compound; symmetry; case; functional; work function [eV]
VRh8; I4/mmm, No. 139; (301) surface plane; r²SCAN; 5.0